DFT results

With PBEsol, we obtain for rock-salt CsCl (space group Fm-3m) a cell length a of 6.889 Å, a density of 3.420 g/cm³, a mean distance to the closest neighbouring atom of 3.445 Å, a smallest first-neighbour distance of cesium of 3.445 Å and a largest Cs–ligand distance in the first coordination shell of 3.445 Å. Experimentally, it has a = 7.11 Å (β (B1, rock-salt), high-temperature phase, above 730 K) and a density of 3.23 g/cm³ (halite type, high-temperature phase).
Calculations on AuScO2 (space group P63/mmc) (+3% biaxial strain in the (0001) plane, other dimensions held) with GLLB-SC yield a calculated band gap Eg of 3.42 eV.
Calculations on TiSiO₄ (titanium orthosilicate) (space group Cmmm, no. 65) (+1.5% uniaxial strain parallel to [001]) with PBEsol yield a lowest optical-branch frequency at the BZ center (negative for an imaginary mode) of 93.05 cm-1.
With PET-OMAD-S (machine-learned potential), we obtain for zinc-blende HgSe (space group F-43m) (+1.5% biaxial strain in the (001) plane) a ΔE vs. the undeformed cell of 1.320 meV atom⁻¹ and a half-trace of the in-plane stress tensor (compression negative) of 0.493 GPa.